At the DFT-HSE06 level, In2GaBNP3 in P1 (+2% biaxial strain in the (010) plane) shows a longest distance from In to its first shell of neighbours of 2.683 Å and a strain normal to the (010) plane of -1.356 %.
According to DFT-r2SCAN, Cu2CdIn2Se5 in No. 8 ((001) plane strained biaxially by +0.8%) has a longest distance from In to its first shell of neighbours of 2.654 Å and a strain normal to the (001) plane of -1.022 %.
At the DFT-r2SCAN level, Hf4Pt2In5 in P2/m (-2.25% biaxial strain in the (001) plane) shows a longest distance from In to its first shell of neighbours of 3.489 Å and a strain normal to the (001) plane of 2.103 %.
According to DFT-r2SCAN, InGaAl3Sb5 in Cm (-0.8% biaxial strain in the (001) plane) has a longest distance from In to its first shell of neighbours of 2.817 Å and a strain normal to the (001) plane of 0.701 %.
At the DFT-HSE06 level, ordered In0.6Al0.2Ga0.2P0.2As0.8 in No. 5 ((100) plane strained biaxially by -4.5%) shows a longest distance from In to its first shell of neighbours of 2.580 Å and a strain normal to the (100) plane of 4.613 %.
At the DFT-r2SCAN level, Au7Cu2In2 in Immm (-1.5% biaxial strain in the (001) plane) shows a longest distance from In to its first shell of neighbours of 3.220 Å and a strain normal to the (001) plane of 1.930 %.
At the DFT-r2SCAN level, In2O3 in C2/m (at 4 GPa) shows a longest distance from In to its first shell of neighbours of 2.442 Å and a change in volume of -2.144 %.
According to DFT-PBEsol, EuZnIn in Imm2 has a longest distance from In to its first shell of neighbours of 3.395 Å.
At the DFT-HSE06 level, In4AlAs5 in Cm (+0.75% biaxial strain in the (100) plane) shows a longest distance from In to its first shell of neighbours of 2.662 Å and a strain normal to the (100) plane of -0.521 %.
At the DFT-HSE06 level, In2Al3As3Sb2 in Imm2 (+1% biaxial strain in the (001) plane) shows a longest distance from In to its first shell of neighbours of 2.771 Å and a strain normal to the (001) plane of -1.005 %.
At the DFT-PBEsol level, Fe9Al8In4 in P1 (+2.25% biaxial strain in the (100) plane) shows a longest distance from In to its first shell of neighbours of 3.297 Å and a strain normal to the (100) plane of -1.550 %.
At the DFT-r2SCAN level, BaIrIn2 in Cmcm (+0.5% biaxial strain in the (001) plane) shows a longest distance from In to its first shell of neighbours of 3.112 Å.
At the DFT-r2SCAN level, YbNiIn2 in No. 63 (-1% axial strain in the [010] direction) shows a longest distance from In to its first shell of neighbours of 3.383 Å and a mean transverse strain of 0.263 %.
According to DFT-PBEsol, In2Se (indium(I) selenide) in No. 42 (4.5 GPa) has a longest distance from In to its first shell of neighbours of 3.077 Å and a change in volume of -14.47 %.
According to DFT-r2SCAN, In6PAs5 in No. 21 ((100) plane strained biaxially by +1%) has a longest distance from In to its first shell of neighbours of 2.653 Å and a strain normal to the (100) plane of -1.087 %.
At the r2SCAN+D3(BJ) level, In2B3N4As in No. 44 ((001) plane strained biaxially by +3%) shows a longest distance from In to its first shell of neighbours of 2.225 Å and a strain normal to the (001) plane of -1.726 %.